Computed values

vdW-DF run on orthorhombic Nb5Ge(010) surface (space group Cmmm, orthorhombic), 6.8 Å film (remark: doubtful: it includes the strain energy of another functional's geometry) finished: surface energy = 2.50 J/m²
r2SCAN meta-GGA run on SrCa2Al (space group P4/mmm), (110) surface, 5.3 Å film finished: surface energy = 0.51 J/m²
MACE-MPA-0 (machine-learned potential) run on orthorhombic In2Ga3As2Sb3(100) surface (space group Imm2, orthorhombic), 8.6 Å film finished: surface energy = 0.42 J/m²
HSE06 hybrid DFT run on orthorhombic NaAgN2O4(010) surface (space group Fdd2, orthorhombic), 8.3 Å film finished: surface energy = 0.16 J/m²
optB88-vdW run on orthorhombic SrS3 (strontium trisulfide) (space group Aea2, orthorhombic), (100) facet, 13.5 Å film finished: surface energy = 0.49 J/m²
r2SCAN meta-GGA run on hexagonal ScCuGe(10-10) surface (space group P-62m, hexagonal), 22.3 Å film finished: surface energy = 1.79 J/m²
r2SCAN meta-GGA run on orthorhombic Be2CdSe3(010) surface (space group Fdd2, orthorhombic), 5.8 Å film finished: surface energy = 0.45 J/m²
HSE06 hybrid DFT run on Sr3Au2Sn (space group P4/mmm), (110) surface, 8.0 Å film (remark: doubtful: it includes the strain energy of another functional's geometry) finished: surface energy = 0.50 J/m²
vdW-DF-cx run on cubic V3Ir(110) surface (space group Fm-3m, cubic), 10.5 Å film (remark: doubtful: it includes the strain energy of another functional's geometry) finished: surface energy = 3.23 J/m²
PET-OMat-S (machine-learned potential) run on Ti2ZnN (space group Cmcm), (001) surface, 6.2 Å film finished: surface energy = 1.66 J/m²
r2SCAN meta-GGA run on hexagonal SrAu2In(10-10) surface (space group P63/mmc, hexagonal), 12.4 Å film finished: surface energy = 0.87 J/m²
DFT-LDA run on hexagonal Ti3ZnN(10-10) surface (space group P63/mmc, hexagonal), 14.7 Å film (remark: doubtful: it includes the strain energy of another functional's geometry) finished: surface energy = 2.27 J/m²
r2SCAN+SOC run on cubic Cs2KRhF6(110) surface (space group Fm-3m, cubic), 9.6 Å film (remark: doubtful: it includes the strain energy of another functional's geometry) finished: surface energy = 0.41 J/m²
PET-OMAD-S (machine-learned potential) run on hexagonal Ba3SnN(11-20) surface (space group P63/mmc, hexagonal), 11.3 Å film finished: surface energy = 0.34 J/m²
HSE06 hybrid DFT run on monoclinic HfVO4(010) surface (space group P2/c, monoclinic), 5.1 Å film finished: surface energy = 0.64 J/m²
r2SCAN meta-GGA run on orthorhombic LaFeSi2(100) surface (space group Cmcm, orthorhombic), 4.1 Å film finished: surface energy = 1.62 J/m²
DFT (PBEsol) run on monoclinic Zr4BTe4(010) surface (space group C2/m, monoclinic), 3.7 Å film finished: surface energy = 1.05 J/m²
OFR2 run on hexagonal Mn5Ir(10-10) surface (space group P-62m, hexagonal), 15.1 Å film (remark: doubtful: it includes the strain energy of another functional's geometry) finished: surface energy = 3.32 J/m²
PET-OMat-S (machine-learned potential) run on tetragonal Au4Cu3(100) surface (space group I4/mmm, tetragonal), 5.8 Å film finished: surface energy = 1.03 J/m²
r2SCAN+SOC run on orthorhombic YIrGa(001) surface (space group Pnma, orthorhombic), 3.8 Å film finished: surface energy = 1.34 J/m²
HSE06 hybrid DFT run on monoclinic WSb2S(110) surface (space group C2/m, monoclinic), 15.6 Å film (remark: doubtful: it includes the strain energy of another functional's geometry) finished: surface energy = 0.89 J/m²
DFT (PBEsol) run on trigonal Ca2Pd4InSn(10-10) surface (space group P-3m1, trigonal), 3.9 Å film finished: surface energy = 1.30 J/m²
r2SCAN meta-GGA run on orthorhombic Mg6Pd5Sn(001) surface (space group Immm, orthorhombic), 13.3 Å film finished: surface energy = 1.20 J/m²
r2SCAN meta-GGA run on rhombohedral Cs5CuAs2(10-10) surface (space group R-3m, rhombohedral), 7.1 Å film finished: surface energy = 0.23 J/m²